{"formula": "tetragonal Si7Se2", "sg": "I-4m2", "xc": "r2SCAN+rVV10", "bulk modulus [GPa]": 45}
{"formula": "monoclinic Hf4AgLaBa2O12", "sg": "Pm", "xc": "DFT-r2SCAN", "bulk modulus [GPa]": 168}